SCAN+rVV10 predicts that ZrNiAs (Cmcm) has a cell volume per atom of 16.6 A^3/atom.